Computed values

When HfZrGe2O8 (I-4m2) is calculated with PBEsol, the D_calc is 6.467 g/cm³, the mean nearest-neighbour (NN) spacing is 1.811 Å, the a is 6.678 Å, the c-axis lattice parameter is 6.253 Å and the Ge–neighbour distance averaged over the 4 closest atoms is 1.750 Å.
We ran PBEsol on Pd5Pt3Ge4Si4 (Pm) and found that its D_calc is 10.29 g/cm³, its mean nearest-neighbour (NN) spacing is 2.446 Å, its angle β between the conventional lattice vectors a and c is 90.05 degrees, its Pt–neighbour distance averaged over the 10 closest atoms is 2.685 Å and its Pd–neighbour distance averaged over the 10 closest atoms is 2.696 Å.
When W3Au (Fm-3m) is calculated with PBEsol, the D_calc is 19.27 g/cm³, the mean nearest-neighbour (NN) spacing is 2.756 Å, the a is 6.366 Å, the W–neighbour distance averaged over the 8 closest atoms is 2.756 Å and the Au–neighbour distance averaged over the 8 closest atoms is 2.756 Å.
When La3LuO4Cl4 (I4mm) is calculated with PBE, the D_calc is 5.752 g/cm³, the mean nearest-neighbour (NN) spacing is 2.574 Å, the a is 5.745 Å, the c-axis lattice parameter is 13.95 Å, the La–neighbour distance averaged over the 4 closest atoms is 2.397 Å and the Lu–neighbour distance averaged over the 4 closest atoms is 2.216 Å.
We ran r²SCAN on HfTh3Pd12 (P-3m1) and found that its D_calc is 12.55 g/cm³, its mean nearest-neighbour (NN) spacing is 2.873 Å, its a is 5.816 Å, its c-axis lattice parameter is 9.716 Å, its Th–neighbour distance averaged over the 12 closest atoms is 2.946 Å and its Hf–neighbour distance averaged over the 12 closest atoms is 2.910 Å.
We ran PBE on Nb4AsP3 (P1) and found that its D_calc is 6.829 g/cm³, its mean nearest-neighbour (NN) spacing is 2.547 Å, its P–neighbour distance averaged over the 6 closest atoms is 2.559 Å and its As–neighbour distance averaged over the 6 closest atoms is 2.590 Å.
We ran PBEsol on Si6Sn5Ge (P31m) and found that its D_calc is 4.468 g/cm³, its mean nearest-neighbour (NN) spacing is 2.511 Å, its a is 7.219 Å, its c-axis lattice parameter is 6.874 Å, its Sn–neighbour distance averaged over the 4 closest atoms is 2.591 Å and its Ge–neighbour distance averaged over the 4 closest atoms is 2.419 Å.
We ran PBE on Ti4Ni4PtGeSi2 (Pm) and found that its D_calc is 7.466 g/cm³, its mean nearest-neighbour (NN) spacing is 2.428 Å, its a is 6.280 Å, its unit-cell parameter b is 3.658 Å, its c-axis lattice parameter is 7.271 Å and its angle β between the conventional lattice vectors a and c is 92.64 degrees.
We ran PBE on In6As4SbP (Cm) and found that its D_calc is 5.239 g/cm³, its mean nearest-neighbour (NN) spacing is 2.656 Å, its a is 7.616 Å, its unit-cell parameter b is 13.21 Å, its c-axis lattice parameter is 7.619 Å and its angle β between the conventional lattice vectors a and c is 109.3 degrees.
We ran r²SCAN on Lu2TaNbO8 (Immm) and found that its D_calc is 8.095 g/cm³, its mean nearest-neighbour (NN) spacing is 2.014 Å, its a is 6.403 Å, its unit-cell parameter b is 6.851 Å, its c-axis lattice parameter is 7.032 Å and its Ta–neighbour distance averaged over the 6 closest atoms is 2.009 Å.
We ran PBEsol on Si3C5 (P-43m) and found that its D_calc is 3.280 g/cm³, its mean nearest-neighbour (NN) spacing is 1.734 Å, its a is 4.181 Å, its Si–neighbour distance averaged over the 4 closest atoms is 1.869 Å and its C–neighbour distance averaged over the 4 closest atoms is 1.782 Å.
We ran PBEsol on YGaAl2O6 (R3) and found that its D_calc is 5.113 g/cm³, its mean nearest-neighbour (NN) spacing is 1.934 Å, its a is 5.106 Å, its c-axis lattice parameter is 13.32 Å, its Ga–neighbour distance averaged over the 6 closest atoms is 1.997 Å and its Y–neighbour distance averaged over the 6 closest atoms is 2.283 Å.
When Mg2HfSnO6 (R3) is calculated with PBEsol, the D_calc is 6.532 g/cm³, the mean nearest-neighbour (NN) spacing is 2.034 Å, the a is 5.250 Å, the c-axis lattice parameter is 14.12 Å and the Mg–neighbour distance averaged over the 3 closest atoms is 2.043 Å.
We ran PBEsol on CoNiPtSi6 (Imm2) and found that its D_calc is 6.488 g/cm³, its mean nearest-neighbour (NN) spacing is 2.325 Å, its a is 3.841 Å, its unit-cell parameter b is 5.569 Å, its c-axis lattice parameter is 11.52 Å and its Ni–neighbour distance averaged over the 8 closest atoms is 2.343 Å.
We ran PBEsol on ordered Zr0.5Ti0.5O2 (I-4m2) and found that its D_calc is 4.400 g/cm³, its mean nearest-neighbour (NN) spacing is 1.980 Å and its Zr–neighbour distance averaged over the 6 closest atoms is 2.074 Å. In experiments on Zr0.5Ti0.5O2 (orthorhombic, Pbcn), the density is 5.15 g/cm³ (theoretical density from unit cell).
When Cr5Te3S5 (Cm) is calculated with PBEsol, the D_calc is 5.474 g/cm³, the mean nearest-neighbour (NN) spacing is 2.448 Å, the a is 11.38 Å, the unit-cell parameter b is 6.942 Å, the c-axis lattice parameter is 8.341 Å and the angle β between the conventional lattice vectors a and c is 132.3 degrees.
When Hg2Zn8SeS5Te4 (R3m) is calculated with PBEsol (remark: doubtful: the k-mesh, or the interpolation on it, may be too coarse), the D_calc is 5.724 g/cm³, the mean nearest-neighbour (NN) spacing is 2.434 Å, the a is 4.100 Å, the c-axis lattice parameter is 100.1 Å, the Se–neighbour distance averaged over the 4 closest atoms is 2.472 Å and the S–neighbour distance averaged over the 4 closest atoms is 2.409 Å.
When Hf2TiSiO8 (Pm) is calculated with PBEsol, the D_calc is 7.181 g/cm³, the mean nearest-neighbour (NN) spacing is 1.825 Å, the a is 5.384 Å, the unit-cell parameter b is 3.575 Å, the c-axis lattice parameter is 6.866 Å and the angle β between the conventional lattice vectors a and c is 101.0 degrees.
We ran PBE+D3(BJ) on HfZr4Ta3S16 (P3m1) and found that its D_calc is 5.416 g/cm³, its mean nearest-neighbour (NN) spacing is 2.519 Å, its a is 3.513 Å, its c-axis lattice parameter is 45.87 Å, its Hf–neighbour distance averaged over the 6 closest atoms is 2.519 Å and its Ta–neighbour distance averaged over the 6 closest atoms is 2.500 Å.
We ran PBEsol on AlIn3P2As2 (Pm) and found that its D_calc is 4.782 g/cm³, its mean nearest-neighbour (NN) spacing is 2.487 Å, its a is 5.859 Å, its unit-cell parameter b is 4.148 Å, its c-axis lattice parameter is 8.331 Å and its angle β between the conventional lattice vectors a and c is 90.10 degrees.
When LaZnO2 (P4/mmm) is calculated with r²SCAN, the D_calc is 7.069 g/cm³, the mean nearest-neighbour (NN) spacing is 2.175 Å, the Zn–neighbour distance averaged over the 4 closest atoms is 2.021 Å and the La–neighbour distance averaged over the 4 closest atoms is 2.640 Å.
We ran PBEsol on Li2TaNbO6 (R3) and found that its D_calc is 6.065 g/cm³, its mean nearest-neighbour (NN) spacing is 1.928 Å, its a is 5.136 Å, its c-axis lattice parameter is 13.79 Å, its Ta–neighbour distance averaged over the 6 closest atoms is 1.993 Å and its Nb–neighbour distance averaged over the 6 closest atoms is 1.993 Å.
We ran PBE on Sn4Si3GeO16 (Imm2) and found that its D_calc is 5.846 g/cm³, its mean nearest-neighbour (NN) spacing is 1.869 Å, its a is 6.480 Å, its unit-cell parameter b is 6.506 Å, its c-axis lattice parameter is 11.96 Å and its Ge–neighbour distance averaged over the 6 closest atoms is 1.964 Å.
When GaInO3 (R-3) is calculated with PBEsol, the D_calc is 6.942 g/cm³, the mean nearest-neighbour (NN) spacing is 1.986 Å, the a is 5.233 Å, the c-axis lattice parameter is 14.07 Å and the In–neighbour distance averaged over the 6 closest atoms is 2.186 Å.